With r2SCAN, we obtain for V_O defect in the interface region of HfSiO4 on Si(001) (4.0 Å into the amorphous HfSiO4 from interface 1, the upper (001) face of Si against HfSiO4, at a site bonded to 2 Hf + 1 Si) (remark: one site in one model; shallow levels aren't counted; includes a wider rearrangement of the stack; a nearby site is lower; a lower state of another sort isn't counted; the defect moves or rebonds away from this site; a lower structure may be missing) an energetically favored charge state with EF at the VBM of silicon of 2 e and a stable defect charge at the n-type limit of the Si gap (EF = E_CBM) of 0.00 e.

With r2SCAN, we obtain for a Si vacancy near the SiO2/Si(111) interface (0.9 Å into the Si from interface 1, at a site bonded to 1 O + 3 Si) (remark: one site in one model; shallow levels aren't counted; includes a wider rearrangement of the stack; the carrier is trapped on other atoms nearby; its rebonding leaves an atom further out short of a bond; a broken-symmetry spin state) an energetically favored charge state with EF at the VBM of silicon of 0.00 e.

With HSE06, we obtain for a Si dangling bond (backed by three Si) with B in place of the Si near the interface of HfO2 on Si(001) (0.7 Å into the Si from interface 2, the lower (001) face of Si against HfO2) (remark: one site in one model; shallow levels aren't counted) an energetically favored charge state with EF at the VBM of silicon of 0.00 e and a stable defect charge at the n-type limit of the Si gap (EF = E_CBM) of -1 e.

With HISS, we obtain for an OH-decorated N vacancy near the interface of Si3N4 on an Si(001) substrate (0.1 Å into the Si from interface 1) (remark: one site in one model; shallow levels aren't counted; the passivant doesn't stay bonded at the defect) an energetically favored charge state with EF at the VBM of silicon of 2 e and a stable defect charge at the n-type limit of the Si gap (EF = E_CBM) of 0.00 e.